Computed values

PBEsol predicts that a (100) film of CaMgPt2Al (about 10 Å thick) has a WF of 3.77 eV.

r2SCAN+D3(BJ)-ATM gives a 2D sheet of MoVS3Se (Pm) (2 layers) (remark: doubtful) a WF of 5.77 eV.

r²SCAN predicts that the (10-10) surface plane of Ta2RuFe3 (P63/mmc) (4.1 Å film) has a WF of 4.24 eV.

HISS predicts that the (100) surface plane of Ag7Cu2 (P-1) (14.4 Å film) (remark: doubtful: a label or description may not fit the structure that was computed) has a WF of 4.02 eV.